First-principles data

crystal; symmetry; system; functional; remark; result
Al–Cl bond cleavage (Al(Me-amd)Cl* → Al(Me-amd)* + Cl*) on the Al/Sc termination of Al3Sc(111); -; Me-amd: N,N'-dimethylacetamidinate; harmonic transition-state theory on optB88-vdW//rev-vdW-DF2; the same calculation in rev-vdW-DF2 missed its lab check on barriers; "200 °C forward rate constant, log10(k/s⁻¹) 9.0; 300 °C forward rate constant, log10(k/s⁻¹) 9.5; 400 °C forward rate constant, log10(k/s⁻¹) 9.9; log10 kb (s⁻¹ per site, unit coverages) at 300 °C 13.1"
dissociation of adsorbed CH3NCH2 into adsorbed CH3N and CH2 on the Al-terminated Al3Ta(110) surface; -; -; RPBE//rev-vdW-DF2; not checked against measurements; energy change of the surface reaction, each species adsorbed on its own -0.71 eV
In2O3 (amorphous); -; In atom (bonded to 5 O at 2.10 to 2.20 Å), defect-free, quenched sample 1; r2SCAN with semicore states; "such values missed their lab check, which had only other elements; a learned potential made the glass"; quadrupole coupling constant C_Q of ¹¹⁵In 199 MHz
hydroxylated monoclinic ZrO2 (-111) facet with 4.5 μ-OH groups per nm²; -; "C atom (in C3H5O2; bonded to 3 H and C) of reacted EtCOOH (split into C3H5O2 (on Zr) and H (on O)), coverage 0.75 per nm²"; r2SCAN+rVV10; other products may be lower; "length of the C–H bond 1.09 Å; bond distance R(C–C) 1.52 Å; vertical position with respect to the top non-H surface atom prior to adsorption 2.2 Å"
4H-carborundum; -; substitutional silver on the silicon site (AgSi), on the hexagonal site of Si, net spin 1 μB at charge -2 and 0 μB at charge -3, in a metastable form at charge -3; HSE06; -; "ΔQ in the one-dimensional configuration coordinate diagram (-2/-3) 0.60 amu^½ Å; max. atomic displacement, -2/-3 0.04 Å"
clean (0001) surface of ruthenium; -; C atom (bonded to 2 N, and to 3 Ru of the surface) of intact adsorbed 1,3-dimethylimidazol-2-ylidene, coverage 0.99 per nm²; PBEsol ΔSCF on r2SCAN+rVV10 geometries; its lab check passed, but had no case like this; C 1s core-electron binding energy (CEBE) from EF on a scale anchored to one measured line 285.46 eV
dissociation of adsorbed Nb(CO)4 into adsorbed Nb(CO)3 and CO on the Si-terminated NbSi2(10-12) surface; -; -; optB88-vdW//rev-vdW-DF2; "the same calculation in rev-vdW-DF2 missed its lab check; the surface itself rearranges"; forward barrier Ea,fwd, referenced to the adsorbed reactant 0.63 eV
hydrogenated amorphous silicon nitride (SiN:H) with 20% H; -; -; HSE06 on r2SCAN+rVV10 cells; the glass is a bond-switching model; calculated HOMO-LUMO gap, band tails counted 5.17 eV
isolated neutral Zn–Te diatomic system; -; lowest electronic state found, positive if the Te end is positive; scalar-relativistic r2SCAN; -; "dipole moment at a separation of 1.3 Å -1.07 D; dipole moment at a separation of 1.4 Å -1.53 D; dipole moment at a separation of 1.5 Å -1.94 D; dipole moment at a separation of 1.6 Å -2.30 D; dipole moment at a separation of 1.8 Å -2.95 D; dipole moment at a separation of 2 Å -3.49 D"
coherent, periodic (110) multilayer of perovskite-phase SrTiO3 and CaTiO3; -; 1 and 1 cation planes in turn, stress-free, space group P42mc, pseudocubic axes a ≤ b; LDA; the same calculation in PBEsol on the r2SCAN+rVV10 structure missed its lab check; "aa component of the electronic dielectric tensor 6.15; ε∞ along b 6.15; optical-frequency dielectric constant for E ∥ c 5.77"
gas-phase formation of RhHCl2 and AlH2Cl from RhCl3 and AlH3 via ligand exchange; -; -; ωB97X-D3(BJ); a ground state's spin is unsure; "ΔS of reaction at 1 bar and 298 K 30.5 J/(mol K); ΔZPE of reaction 3.0 kJ mol⁻¹"
Nb-doped 2H-MoSe2 (P63/mmc, 12.5% of Mo sites substituted, 2.0×10²¹ cm⁻³); -; bulk layered crystal, periodic array of neutral dopants, at the undoped r2SCAN+rVV10 lattice, no spin-orbit coupling; TASK on r2SCAN+rVV10 geometries; not checked against measurements; "Nb-projected weight of the conduction-band edge 1.6 %; CBM spin splitting (minority − majority) 0.019 eV"
Br-covered Pt(111) at a coverage of 5.0 Br atoms/nm², starting from the clean surface; -; 0.80 nm² cell; RPBE//r2SCAN+rVV10; "r2SCAN+rVV10 missed its lab check on level shifts; r2SCAN+rVV10's magnetism here may be an artefact"; "vacuum level relative to the Fermi level 4.95 eV; Δφ vs. the unmodified surface -0.55 eV"
gaseous ZrCl3(NC4H8); -; name: trichloro(pyrrolidino)zirconium; B2GP-PLYP-D3(BJ)//ωB97X-D3(BJ); not checked against measurements; "vertical ionization potential 9.12 eV; adiabatic ionization energy (AIE) 8.30 eV; EA_vert 0.30 eV; adiabatic electron affinity Eea 0.90 eV; anion vertical electron detachment energy (VEDE) 1.49 eV"
gas-phase dissociative ionization e⁻ + Rh(hfac)(cod) → Rh(cod)⁺ + hfac + 2 e⁻; -; cod: 1,5-cyclooctadiene, hfac: hexafluoroacetylacetonato; ωB97M-V//ωB97X-D3(BJ); not checked against measurements; thermodynamic threshold (T = 0 K) 10.65 eV
gaseous Pt(CO)2(PF3); -; name: dicarbonyl(trifluorophosphine)platinum; binary-encounter-Bethe (BEB) theory on Hartree-Fock orbitals with an ωB97M-V threshold; "not checked against measurements; Hartree-Fock's electronic state may differ from DFT's"; "total electron-impact ionization cross section at 10 eV 0.0852 Å²; total electron-impact ionization cross section at 12 eV 0.493 Å²; total electron-impact ionization cross section at 15 eV 1.58 Å²; total electron-impact ionization cross section at 20 eV 3.56 Å²; total electron-impact ionization cross section at 30 eV 8.20 Å²; total electron-impact ionization cross section at 50 eV 13.0 Å²"
wurtzite Al0.67Sc0.33N with La on 8.33% of the cation sites; -; (0001) film at +3% biaxial strain, one quasi-random Al28Sc16La4N48 cell; PBEsol; the same calculation in HSE06 missed its lab check; calculated bandgap (counting any defect levels) 2.3 eV
hydroxylated hexagonal La2O3(0001), with 10.0 OH per nm²; -; reaction OH* + aniline → NHPh* + H2O, 1.20 nm² cell, gas at 10 Pa; transition-state theory on rev-vdW-DF2//r2SCAN+rVV10; "not checked against measurements; the slab has a lower form; the surface has many forms, and lower ones may exist"; "kB T² d ln k_des/dT for the gaseous product at 250 °C 1.22 eV; log10(k_des/s⁻¹) of the gaseous product at 250 °C 5.1"
amorphous InGaZnO4 of low density (5.24 g/cm³); -; "O atom (bonded to 1 In, 1 Ga and 1 Zn; 3.36 Å from the defect) at interstitial H (charge -1; as a hydroxyl; nearest metals Zn at 2.7 Å, In at 2.8 Å, Ga at 2.8 Å, In at 3.0 Å and Zn at 3.1 Å)"; LAK on r2SCAN geometries; "such values missed their lab check; a learned potential made the glass; metals trap two of the electrons, and in HSE06 such forms are almost never as stable as charge +1; includes a lasting rearrangement of the glass"; ¹⁷O NMR quadrupolar coupling parameter C_Q 5.07 MHz
clean (110) surface of tungsten; -; Si atom (bonded to 4 F, and to W of the surface) of intact adsorbed SiF4, coverage 0.88 per nm²; r2SCAN ΔSCF on r2SCAN+rVV10 geometries; "not checked against measurements; partly dissociated, with a bond stretched by over 18%; at best metastable, as a reacted form is lower"; "EB(Si 2p3/2) + Φ(adsorbate-free surface) − EB(Si 2p3/2 of Si bonded to 4 F in gas-phase SiF4) -5.01 eV; Si 2p3/2 binding-energy shift excluding final-state relaxation, with the pre-adsorption surface work function added (reference: Si bonded to 4 F in gas-phase SiF4) -0.86 eV; Si 2p3/2 binding-energy shift due to final-state effects, relative to silicon bonded to 4 fluorine atoms in gaseous SiF4, after adding the work function of the surface without adsorbates -4.15 eV"
the first transition state in the aqueous oxidation of the Ga-As bond of GaCl2(H2O)-AsH2 (a cluster model of GaAs) by H2O2; -; "3 further explicit waters, etchant at 1 mol/L, multistep oxidation; at this point: As-O forms, O-O breaks and 3 H transfers"; ωB97M-V/SMD//B3LYP-D4; probably too high, as this functional overestimates saddles with a long O-O bond; "Wiberg bond index of the Ga–As bond to the leaving group 0.90; IAO charge on the central Ga atom 0.78 e; partial charge on the leaving arsenic from intrinsic atomic orbital analysis 0.07 e"
an isolated pair of neutral K atoms; -; lowest electronic state found, relative to the separate atoms; scalar-relativistic ωB97M-V; not checked against measurements; "pair potential V(r) at r = 1.8 Å 7.385 eV; pair potential V(r) at r = 2 Å 3.810 eV; pair potential V(r) at r = 2.2 Å 1.974 eV; pair potential V(r) at r = 2.4 Å 0.998 eV; pair potential V(r) at r = 2.6 Å 0.430 eV; pair potential V(r) at r = 2.8 Å 0.058 eV"
WSi2 (tungsten silicide); I4/mmm; oxygen displaced off-center from the silicon lattice site; PBEsol + defect scattering theory; "not checked against measurements; only the initial slope, as a whole at.% may add far less; may not be converged with the cell's size"; Δρ0,avg/c in the dilute limit 66.0 μΩ cm per at.%
abstraction reaction RhCl(CO)2 + CH3 → Rh(CO)2 + CH3Cl in the gas phase; -; -; ωB97M-V//ωB97X-D3(BJ); -; "Eckart tunnelling correction κ for the highest-energy TS at 100 °C 1.4; Eckart tunnelling correction κ for the highest-energy TS at 200 °C 1.2; Eckart tunnelling correction κ for the highest-energy TS at 300 °C 1.1; Eckart tunnelling correction κ for the highest-energy TS at 400 °C 1.1"
alpha-aluminium oxide; R-3c; substitutional copper on the aluminum site (CuAl), charge 0, spin 1, about C3 symmetry, nucleus: Al with 6 O at 1.86 to 1.97 Å, 2.79 Å from the atom with the most spin, mean of 3 alike; r2SCAN on HSE06 geometries; -; "quadrupole coupling constant CQ(²⁷Al) 1.47 MHz; ∫(ρ↑ − ρ↓) dV over the atom's Voronoi cell -0.002 electrons"
GaN (gallium(III) nitride); -; nitrogen interstitial (N_{i}), charge +2, spin 1/2, about C1 symmetry, nucleus: N with 1 N at 1.18 Å and 2 Ga at 2.12 to 2.17 Å, part of the defect and with the most spin; r2SCAN on HSE06 geometries; in a test radical the isotropic part was over 25% off the all-electron value; "isotropic hyperfine parameter A_iso of ¹⁴N 30.2 MHz; nitrogen-14 anisotropic hyperfine parameter (A∥ − a)/2 31.1 MHz"
Si-terminated C54-TiSi2(111) with one Ti atom 4.7 Å below the surface replaced by Rh; -; axes a < b < c; r2SCAN+rVV10 on rescaled rev-vdW-DF2 geometries; "the same calculation in rev-vdW-DF2 missed its lab check on pure metals; the clean surface is partly reconstructed"; E_sub (Rh replacing Ti, solid Rh and Ti as references) 0.87 eV
Ga2O3 (amorphous); -; "O atom (bonded to 3 Ga; 3.60 Å from the defect) at an O vacancy (charge +2; the missing O was bonded to 3 Ga; nearest metals Ga at 2.4 Å, Ga at 2.4 Å, Ga at 3.0 Å, Ga at 3.2 Å and Ga at 3.5 Å)"; LAK on r2SCAN geometries; "such values missed their lab check; a learned potential made the glass; includes a lasting rearrangement of the glass"; ¹⁷O NMR quadrupolar coupling parameter C_Q 5.60 MHz
gas-phase reaction Bi(NEtMe)3 + H2O → Bi(NEtMe)2(OH) + HNEtMe; -; -; ωB97M-V//PBE0-D3(BJ); "not checked against measurements; the barrier from the reactants' complex may be much higher"; "ΔH^‡ at 298 K for one step, referenced to isolated reactants 1.8 kJ mol⁻¹; GTS − ΣG(separated reactants) at 298 K and 1 bar, one step 48 kJ mol⁻¹; GTS − ΣG(separated reactants) at 500 K and 1 bar, one step 80 kJ mol⁻¹; GTS − ΣG(separated reactants) at 700 K and 1 bar, one step 111 kJ mol⁻¹"
Pb2ZrTiO6 (lead zirconate titanate 50/50); R3m; chromium interstitial (Cr_{i}); HSE06; "a lower state may be missing; less sure for a partly filled d or f shell; the host's gap is unsure; this method missed its lab check"; "(+4/+3) defect level above the top of the valence band 0.64 eV; (+4/+3) defect level below the bottom of the conduction band 3.29 eV; (+3/+2) defect level above the top of the valence band 1.94 eV; (+3/+2) defect level below the bottom of the conduction band 1.99 eV"
pristine TiN(100); -; "reaction [C4H9S]* + ZrCl4 → Cl* + [C4H9S]ZrCl3* at a full inhibitor layer of butanethiol (bound by BuSH → C4H9S* + ½ H2; 5.6 per nm²), less one molecule per cell,, 1.78 nm² cell, gas at 10 Pa"; transition-state theory on optB88-vdW//r2SCAN+rVV10; "not checked against measurements; from a constrained structure, not a true saddle; the reference layer relaxed to a lower form; with estimated vibrations"; log10 of the reaction probability per surface collision at 250 °C -12.2
bare copper(111); -; inhibitor layer of trimethoxy(phenyl)silane (bound by SiPh(OMe)3 → SiC9H13O3* + ½ H2), 1.48 nm² cell; RPBE//r2SCAN+rVV10; "r2SCAN+rVV10 missed its lab check on layers' densities and losses; the full layer is unfavourable at 200 °C and 100 Pa; this layer may not form"; "ΔE_rxn per added molecule, 1.3 → 2 nm⁻² 2.43 eV; ΔE_rxn per added molecule, 2 → 2.7 nm⁻² 2.58 eV"